Y2PtSnO6 in R-3, on the lattice of La2PtSnO6 by LAK -> density of states within about 0.2 eV of the Fermi level 0.662 states/eV per atom
WS2, sheet, +0.5% uniaxial strain along a shortest lattice vector by GFN1-xTB (tight binding) (remark: without LO-TO splitting) -> highest zone-center phonon frequency 449 cm-1
Sn5PbBa4O15 in P4/mmm by WC (remark: doubtful: it includes the strain energy of another functional's geometry) -> formation energy -2.21 eV/atom
Na3Cl2I in P-6m2 by GW (G0W0@PBE) -> calculated band gap 4.63 eV
Ba3VRhO6 in C2/c by PBE+U -> volume 15.4 Å³/atom
AlLiPBr in R3m by LDA -> lattice constant a 4.107 Å, lattice constant c 18.55 Å, density 2.663 g/cm³, mean distance to the nearest neighbour 2.330 Å
ZrHf4C2N3 in Imm2, +1% biaxial strain in the (001) plane by TPSS -> density of states within about 0.2 eV of the Fermi level 0.267 states/eV per atom
Mn3W3B4 in Amm2, +1% uniaxial strain along [001] by optB86b-vdW -> net magnetic moment 0.48 μB/atom
WNbTe4 in P-6m2, -1% uniaxial strain along [1-100] by rev-vdW-DF2 -> mean transverse strain 0.283 %
δ-NbN by LDA -> formation energy -1.44 eV/atom; vs observed: NbN (hexagonal): formation enthalpy -55.9 kcal/mol (298 K)
NbSe2, sheet by r²SCAN -> work function 5.71 eV
zinc-blende YN by PET-MAD-S 1.6 (machine-learned potential) -> elastic Debye temperature 363.3 K
Tl2TeCl6 in Fm-3m by LDA -> bulk modulus 29 GPa
CuAuSn8 in C222 by SevenNet-0 (machine-learned potential) (remark: without LO-TO splitting) -> highest zone-center phonon frequency 131 cm-1
CSi7 in R3, -0.5% uniaxial strain along [11-20] by GFN1-xTB (tight binding) -> volume 17.3 Å³/atom
ordered W0.5Mo0.5Si2 in C2/m by RPBE (remark: doubtful: the average over energy may be far from the value at the Fermi level itself, and can even change the other way) -> density of states within about 0.2 eV of the Fermi level 0.083 states/eV per atom